Q: What does r²SCAN give for Cu3Ga4AlO12 (R3) (remark: the magnetic order is undecided)?
A: The net magnetic moment μ is 0.10 μB per atom.

Q: What does r²SCAN give for Sr2ScOsO6 (P-1)?
A: The net magnetic moment μ is 0.00 μB per atom.

Task: estimate the r²SCAN result for Hf3Zr2Sn3B (P63/mcm).
Answer: net magnetic moment μ 0.00 μB per atom

Task: estimate the r²SCAN result for MnNi4P (Pmn21).
Answer: net magnetic moment μ 0.90 μB per atom

Task: estimate the PBE result for Ho3W2B10 (C2/m) (remark: 4f moments left out).
Answer: net magnetic moment μ 0.00 μB per atom

Q: What does PBE give for UNCl (P4/nmm)?
A: The net magnetic moment μ is 0.67 μB per atom.

Q: What does PBE give for double perovskite Cs2NaMoCl6 (Fm-3m)?
A: The net magnetic moment μ is 0.00 μB per atom.

Q: What does r2SCAN+rVV10 give for cesium dichloroiodide (Pbcn)?
A: The net magnetic moment μ is 0.00 μB per atom.

Q: What does r2SCAN+rVV10 give for BaAuBi (F-43m)?
A: The net magnetic moment μ is 0.00 μB per atom.

Task: estimate the r²SCAN result for rhombohedral La2Co7.
Answer: net magnetic moment μ 1.07 μB per atom
Experiment gives La2Co7 (P63/mmc) a saturation moment per atom of 0.733 μB.

Q: What does r²SCAN give for Na2Hf2As2O (I4/mmm)?
A: The net magnetic moment μ is 0.00 μB per atom.

Task: estimate the r²SCAN result for Lu4Hf2O7N2 (C2/m).
Answer: net magnetic moment μ 0.00 μB per atom